{"formula": "α-PbO2-type SnO₂", "case": "(001) biaxial strain, ε = +1.6%", "xc": "DFT (PBEsol)", "lowest optical phonon at the zone centre (negative if imaginary) [cm⁻¹]": 135.2}
{"formula": "K2BaSrI6", "sg": "C2/m", "xc": "DFT (PBEsol)", "hole mass (harmonic mean over directions) [m_e]": 1.116, "shear modulus (Hill average) [GPa]": 5.05, "Young's modulus (Hill average) [GPa]": 13.45, "highest zone-centre vibration of the computed cell [cm⁻¹]": 132.7, "energy of mixing from KSrI3 and KBaI3 in the Cmcm structure [meV/atom]": 0.350, "Poisson's ratio (Hill average)": 0.332}
{"formula": "Cd3Hg3S4Te2", "sg": "P3m1", "xc": "PET-OMat-S (machine-learned potential)", "volume [Å³ per atom]": 30}
{"formula": "Hg₂Cd₄TeSSe₄", "sg": "Cm", "xc": "DFT (PBEsol)", "formation energy [eV per atom]": -0.4}
{"formula": "Mo₄Se₇S", "sg": "Cm", "xc": "hybrid DFT (HSE06)", "theoretical band gap [eV]": 0.0}
{"formula": "Y4AsSbBi2", "sg": "P2/m", "case": "on the lattice of Sc4AsSbBi2", "xc": "DFT (r2SCAN)", "theoretical band gap [eV]": 0.0}
{"formula": "Nb₆ReAl", "sg": "Pm-3", "xc": "r²SCAN+D3(BJ)+SOC", "formation energy [eV per atom]": -0.2}
{"formula": "CsRbY₂O₄", "sg": "P-6m2", "case": "in the unit cell of CsRbLa₂O₄", "xc": "DFT (r2SCAN)", "mean distance to the nearest neighbour [Å]": 2.600, "mean distance from the Y site to its 6 nearest neighbours [Å]": 2.420}
{"formula": "Rb₂NaAgTiSe₄", "sg": "C222", "xc": "r²SCAN+D3(BJ)", "theoretical band gap [eV]": 1.7}
{"formula": "Zr2V3Ir", "sg": "R-3m", "xc": "MACE-MPA-0 (machine-learned potential)", "formation energy [eV per atom]": -0.4}
{"formula": "GaAlB₂P₄", "sg": "Pm", "case": "(100) biaxial strain, ε = -0.8%", "xc": "DFT (r2SCAN)", "lowest optical phonon at the zone centre (negative if imaginary) [cm⁻¹]": 94.66}
{"formula": "PN₂Cl₅", "sg": "P1", "xc": "r²SCAN+D3(BJ)", "volume [Å³ per atom]": 27}
{"formula": "BeS", "sg": "P4₂/mnm", "xc": "DFT (r2SCAN)", "formation energy [eV per atom]": -1.2, "observed": "BeS (F-43m): formation enthalpy -1.212 eV/atom (298 K)"}
{"formula": "Ta₂V₃", "sg": "Fmmm", "case": "pressurized to 4 GPa", "xc": "DFT (r2SCAN)", "volume [Å³ per atom]": 15}
{"formula": "La₂ZnPdO₆", "sg": "R-3", "xc": "G0W0+BSE", "remark": "doubtful", "binding energy of the lowest direct exciton [eV]": 0.735, "refractive index at 589 nm with excitons": 2.473}
{"formula": "Mg₂Cd₃S₅", "sg": "R3m", "case": "(0001) biaxial strain, ε = +0.75%", "xc": "DFT (PBEsol)", "lowest optical phonon at the zone centre (negative if imaginary) [cm⁻¹]": 30.72, "mean electronic relative permittivity": 5.336, "long-wavelength refractive index (mean over directions)": 2.310, "birefringence (extraordinary less ordinary index)": -0.036}